First-principles data

1. (1 1 0) Hf2MnRh surface (space group Fm-3m), d_slab = 6.7 Å: r²SCAN (remark: doubtful: it includes the strain energy of another functional's geometry) E_surf 1.99 J m⁻²